Calculated properties

Task: estimate the DFT-r2SCAN result for P at the coincidence interface of Mo(110) with Si-terminated 3C-SiC(111) (most stable site, one solute atom per 0.84 nm², matched at 6:5 surface cells, rotated by 19.5°, SiC strained by 2.3% and 0.2%) (remark: an idealized interface, with no sites tried inside the SiC).
Answer: distance between the phosphorus solute and its closest molybdenum neighbor 2.33 Å, P solute charge from Bader analysis -1.10 e, Hirshfeld magnetic moment of the P solute 0.00 μB and volume of the Voronoi polyhedron around the P solute 14.3 Å3